DFT results

gaseous tris(N,N'-diisopropylformamidinato)yttrium (Y(iPr-fmd)3), Y atom (bonded to 6 N and 3 C), isolated molecule | PBEsol ΔSCF on r²SCAN+rVV10 geometries (remark: its lab check passed, but lacked some of these elements; its calibration, in a metal, may not carry over; less sure for a transition metal in a compound) | binding energy Eb of the yttrium 3d5/2 level with respect to the vacuum level on a scale anchored to one measured peak: 162.02 eV
clean GaAs(110) surface, reaction Be (adatom) + Ga (top layer) → Be (top layer) + Ga (adatom) (an adatom's exchange into the top layer), 1.35 nm² cell | transition-state theory on RPBE//r²SCAN+rVV10 (remark: not checked against measurements) | log10[k(400 °C)/s⁻¹]: 11.2 | log10[k(550 °C)/s⁻¹]: 11.5 | log10[k(700 °C)/s⁻¹]: 11.7
borosilicate glass with four B to 15 Si (modelled as Si30B8O72), reaction B-O + HF → B-F + H-O of one molecule with one B-O bond, at one 1.36 Å bond picked as typical, with the attacked B bonded to 3 O, and the leaving O to 1 B and 1 Si at an angle of 145° to the bond, in the product | r²SCAN+rVV10 (remark: the glass is a bond-switching model; the attacked bond doesn't fully break) | B(attacked)–O(leaving) distance: 1.69 Å | distance between the attacked B and the F of the molecule: 1.39 Å | F(molecule)–H(transferred) distance: 2.42 Å | interatomic distance between the departing O and the migrating H: 0.98 Å
gas-phase reaction Si(CH3)3(NHSi(CH3)3) + SiH(OSiH3)3 → Si(CH3)3(Si(OSiH3)3) + Si(CH3)3(NH2), second reactant: a molecular model of a hydride; surface modeled: silica | PBE0-D3(BJ)//ωB97X-D3(BJ) (remark: not checked against measurements) | activation enthalpy at 298 K relative to the separated reactants on the singlet surface: 200.8 kJ/mol
N vacancy near the interface of a Si3N4 layer on the polar faces of GaN, 1.4 Å into the amorphous Si3N4 from interface 2, the N face, (000-1), of GaN against Si3N4, total charge +2, reaction: H in the N vacancy → the vacancy + H on a nearby anion | r²SCAN + transition-state theory with a kT/h prefactor (remark: one path at one site in one model; not checked against measurements) | log10(kf/s⁻¹) with zero-point energy correction at 125 °C: 1.8 | log10(kf/s⁻¹) with zero-point energy correction at 400 °C: 6.6 | common logarithm of the zero-point-corrected back-reaction rate in s⁻¹ at 125 °C: -15.8 | common logarithm of the zero-point-corrected back-reaction rate in s⁻¹ at 400 °C: -3.9
Ru2Si [Pnma], isolated 0.44 nm thick (100) slab, 10 atomic layers, both faces Ru-terminated and cut 0.18 Å above the next Si layer, 300 K, current along [001] | RPBE on rescaled r²SCAN geometries (remark: not checked against measurements; functionals differ widely on its moments) | ballistic conductance per unit width: 2.55 G₀/nm | ballistic electrical conductance divided by cross-section area: 0.445 ×10¹⁵ S/m² | (G_bal/A)/(G_bal/A)_bulk: 0.836 | bulk-normalized conductivity (CRTA, same τ as bulk): 0.464 | G↑/(G↑ + G↓) in the ballistic limit (↑ = majority spin): 38 %
pristine tetragonal SrTiO3(001) with TiO2 termination, etch step *OH + *OH → *O + H2O(g) (H2O forming from OH and a neighbouring OH; once the site has reacted with 2 HF), 1.21 nm² cell | transition-state theory on ωB97M-V//r²SCAN+rVV10 (remark: not checked against measurements; the initial surface may have a lower form; the products lie above the transition state) | lg(k/s⁻¹) for passage over the barrier at 25 °C: -3.2 | lg(k/s⁻¹) for passage over the barrier at 250 °C: 3.7 | lg(k/s⁻¹) for passage over the barrier at 600 °C: 7.3
gas-phase dissociative electron attachment e⁻ + SiF3(NHMe) → SiF2(NHMe)⁻ + F | PBE0-D3(BJ)//ωB97X-D3(BJ) (remark: not checked against measurements) | thermochemical threshold at 0 K: 5.16 eV
solid Sn(dmae)2, molecular crystal, space group Aea2, 2 formula units per primitive cell | rev-vdW-DF2 | mass density: 1.646 g/cm³ | shortest unit-cell edge: 9.988 Å | intermediate lattice parameter: 10.136 Å | length of the longest crystallographic axis: 11.755 Å | lowest Γ-point optical phonon wavenumber: 7 cm^-1
chd (1,3-cyclohexadiene) adsorbed on Rh(211), 1.78 nm² cell, chd: 1,3-cyclohexadiene | optB88-vdW//rev-vdW-DF2 (remark: not checked against measurements) | mean adsorption energy per adsorbate at 0.6 per nm² (negative values mean binding): -2.86 eV | mean adsorption energy per adsorbate at 1.1 per nm² (negative values mean binding): -2.86 eV | mean adsorption energy per adsorbate at 1.7 per nm² (negative values mean binding): -2.81 eV | mean adsorption energy per adsorbate at 2.2 per nm² (negative values mean binding): -2.79 eV | mean adsorption energy per adsorbate at 3.4 per nm² (negative values mean binding): -1.85 eV
wurtzite AlN with Mg on 16.7% of the cation sites and Zr on 16.7% of the cation sites, (0001) film at -3% biaxial strain, one quasi-random Al32Mg8Zr8N48 cell | r²SCAN+rVV10 | effective coordination of N atoms: 3.8 | mean interatomic distance from N to its bonded neighbors: 1.920 Å
magnesium-doped TiO2 in the rutile phase (1 Mg replacing Ti, 1 Mg interstitial, 8-f.u. cell), lowest arrangement found, stress-free, space group P1, the ideal rutile cell's axes a ≤ b | r²SCAN+rVV10 (remark: not checked against measurements; undoped rutile TiO2 comes out much too soft; includes local shifts around the defects) | polar displacement parallel to a averaged over titanium sites: 0.057 Å | average polar displacement of Ti along b: 0.057 Å | c component of the average Ti polar displacement: 0.015 Å | ionic polarisation using formal charges: 9.3 μC cm⁻²
amorphous In2O3 (a-In2O3), O atom (neighbours In at 2.11 Å (which has 6 O), In at 2.11 Å (6 O), In at 2.16 Å (6 O), In at 2.35 Å (6 O)), defect-free, quenched sample 4, 1 eV broadening, energy scale calibrated to ZnO's measured peak | r²SCAN with half a core hole (remark: not checked against measurements; a learned potential made the glass) | σ_peak (O K-edge absorption, 1st of 3 peaks): 1.19 Mb | cross section at the 2nd of 3 maxima in the O K-edge NEXAFS: 1.11 Mb | O K-edge absorption cross section at the 3rd of 3 peaks: 1.13 Mb
porous OSG low-k dielectric (SiCOH) with Si:CH3 = 3:2 (represented by Si27C18O45H54), reaction Si-CH3 + HCl → Si-Cl + CH4 of one molecule with one Si-CH3 bond, at one 1.84 Å bond picked as typical, with the attacked Si bonded to 3 O and 1 C, and the leaving C to 3 H and 1 Si at angles of 111°, 111° and 112° to the bond | r²SCAN on r²SCAN+rVV10 geometries (remark: not checked against measurements; the glass is a bond-switching model) | energy of the pre-reaction complex relative to the gas-phase molecule and the bare glass: -0.14 eV
isolated neutral Be–Cl atom pair, lowest electronic state found, classical scattering by the repulsive part of the potential, by centre-of-mass energy | scalar-relativistic ωB97M-V (remark: not checked against measurements) | MTCS at 100 eV: 1.81 Å² | MTCS at 300 eV: 0.839 Å² | MTCS at 1000 eV: 0.326 Å² | MTCS at 3000 eV: 0.111 Å²
wurtzite ZnO co-doped with Na (4.17% of cation sites) and Al (4.17% of cation sites), stress-free, one quasi-random Zn44Na2Al2O48 cell | hybrid DFT (HSE06) (remark: not checked against measurements) | longitudinal sound velocity v33^D: 6.46 km/s
amorphous In-Ga-Zn oxide (In:Ga:Zn = 2:1:2), Zn atom (bonded to 4 O; 3.64 Å from the defect) at interstitial H (charge -1; as H on metal; nearest metals Zn at 1.6 Å, In at 2.0 Å, Zn at 2.8 Å, Zn at 3.5 Å and Zn at 3.6 Å) | DFT (r2SCAN) (remark: such values missed their lab check; a learned potential made the glass; usually not the lowest form at this charge) | zinc-67 quadrupolar coupling C_Q: 32.6 MHz | quadrupolar asymmetry: 0.43
splitting of CH3C(C)NCHCHN* into CH3CC* + NCHCHN* on the mixed aluminum/nickel-terminated NiAl(110) surface | RPBE//rev-vdW-DF2 (remark: not checked against measurements) | ΔEr (each adsorbed species calculated separately): 0.05 eV
zinc-blende GeSi [F-43m], tungsten on the silicon site, ordered model, neutral, 2 unpaired electrons, 1e20 defects/cm³, 300 K, relaxation-time approximation | HSE06 (partly with r²SCAN force constants) + T-matrix and Boltzmann transport (remark: the same calculation in r2SCAN missed its lab check; leaves out scattering by the defect's spin or reorientation; from a small supercell, whose images affect the defect strongly; the real, disordered material conducts heat much less well) | phonon frequency at 50% cumulative lattice thermal conductivity: 1.4 THz | phonon mean-free-path threshold below which 50% of heat conduction occurs: 290 nm
In–P bond oxidation in In(OH)2(H2O)-PH2 (InP cluster model) by aqueous Br2, 3 further explicit waters, etchant at 1 mol/L | r²SCAN-D4/SMD//B3LYP-D4 (remark: this method missed its lab check; includes the metal's uptake of water; the metal may hold too few waters) | Gibbs free energy of the reactant complex relative to the separated reactants at 25 °C: -3.2 kJ/mol | Gibbs free energy of the product complex relative to the separated reactants at 25 °C: -300.7 kJ/mol
bare W(110) surface, reaction Hf(NMe2)4 → C8H23HfN4* + H* (by C-H scission; Hf(NMe2)4 = tetrakis(dimethylamido)hafnium) at a full inhibitor layer of (diethylamino)trimethylsilane (bound by SiMe3(NEt2) → SiC7H18N* + ½ H2; 2.0 per nm²), 1.48 nm² cell | rev-vdW-DF2//r²SCAN+rVV10 (remark: not checked against measurements; an unconfirmed saddle; its electronic state is in doubt; the inhibitors move aside, over an unknown barrier) | energy barrier with respect to the adsorbed state: 1.53 eV
an isolated pair of neutral Cs and La atoms, lowest electronic state found, head-on collision, by centre-of-mass energy | scalar-relativistic r²SCAN (remark: not checked against measurements) | turning-point distance for a collision energy of 300 eV: 1.038 Å | turning-point distance for a collision energy of 1000 eV: 0.751 Å | turning-point distance for a collision energy of 3000 eV: 0.538 Å
an O vacancy with added N near the interface of amorphous Al2O3 on amorphous InGa3Zn2O8, 4.9 Å into the amorphous InGa3Zn2O8 from interface 1 | hybrid DFT (HSE06) (remark: one site in one model; includes a wider rearrangement of the stack; this method missed its lab check) | defect level (+3/+2) above EV of a-InGa3Zn2O8: 1.35 eV
orthorhombic antipolar Hf0.5Zr0.5O2 (space group No. 61, Pbca) containing germanium on 6.25% of its cation sites, stress-free, one quasi-random Hf15Zr15Ge2O64 cell | DFT (LDA) (remark: not checked against measurements) | shortest axis of the pseudocubic unit cell: 4.961 Å | intermediate pseudocubic lattice parameter: 5.003 Å | largest of the three pseudocubic cell lengths: 5.164 Å
InGaZnO4 [P2/m], Si on Ga's site next to interstitial O, Ga and Zn ordered in rows, charge +1, C1 but nearly Cs symmetry, local vibrational mode: the highest of 4, mainly a stretch of O-O | DFT (r2SCAN) (remark: its lab check passed, but had no case like this) | harmonic wavenumber shift Δν on substituting ¹⁸O for ¹⁶O at the defect's oxygen site: -26.6 cm^-1 | isotopic shift in harmonic frequency on substituting ¹⁸O for ¹⁶O at a site 1.44 Å from the defect's O: -28.8 cm^-1
ScSi [Cmcm], vacant silicon site | RPBE + transition-state theory with r²SCAN vibrations (remark: the same calculation in r2SCAN missed its lab check on diffusion in compounds; a lower path may exist) | log10 of the defect diffusion coefficient along the b axis in cm²/s at 300 °C: -32.3
one W atom on free-standing pristine monolayer 1H-MoS2, at 6% biaxial tension | RPBE on r²SCAN+rVV10 geometries (remark: the same calculation in r2SCAN+rVV10 missed its lab check) | E_bind at the most favourable binding site, free-atom reference, positive when bound: 4.85 eV | penetration transition-state energy vs. free atom: -2.44 eV
gaseous CHF=CF, name: 1,2-difluorovinyl radical | ωB97M-V without VV10//ωB97X-D3(BJ) (remark: not checked against measurements) | electronic contribution to the mean static polarizability: 4.11 Å³
α-quartz O2Si [P3_221], arsenic on the oxygen site, in its lowest form at each charge | hybrid DFT (HSE06) (remark: the spin is unsure; not checked against measurements) | formation energy relative to the unstrained crystal at -1.5% hydrostatic volume strain, charge +1, Fermi energy at the valence band edge: 53 meV | formation energy relative to the unstrained crystal at +1.5% hydrostatic volume strain, charge +1, Fermi energy at the valence band edge: -38 meV | change in defect formation energy at -2% biaxial strain in the (001) plane for charge state +1, with the Fermi level at the VBM: 113 meV | change in defect formation energy at +2% biaxial strain in the (001) plane for charge state +1, with the Fermi level at the VBM: -23 meV | formation energy at -1% strain under [100] uniaxial stress relative to the unstrained crystal, charge state +1, energetically most favourable orientation, Fermi level at the valence band maximum: -18 meV | formation energy at +1% strain under [100] uniaxial stress relative to the unstrained crystal, charge state +1, energetically most favourable orientation, Fermi level at the valence band maximum: -76 meV
B11 AgZr [P4/nmm], r2SCAN structure | r²SCAN + SOC + Boltzmann transport with a constant mean free path (remark: the same calculation in r2SCAN missed its lab check) | apparent Hall density at T = 295 K based on the magnitude of the average RH: 6.56 ×10²² cm⁻³ | μH(295 K) per nm of mean free path: 0.711 cm²/Vs
the gas-phase abstraction SiH(CH3)3 + OH → Si(CH3)3 + H2O | ωB97X-D3(BJ) | entropy of the doublet transition state relative to the separated reactants at 298 K and 1 bar: -100.2 J/(mol K) | ZPVE term in the enthalpy barrier for the doublet channel with respect to infinitely separated reactants: 2.3 kJ/mol
Ta [Im-3m], [1-11]-oriented step edge on the (110) face, unreconstructed, one layer high, from the vicinal (4 3 -1) surface with terraces 9.4 Å wide | DFT-PBEsol | step relaxation energy per period (unrelaxed minus relaxed): 147 meV | additional missing neighbours per period along the step compared with the terraces (within 3.41 Å): 2 | period along the step edge: 2.84 Å | height of the surface step: 2.32 Å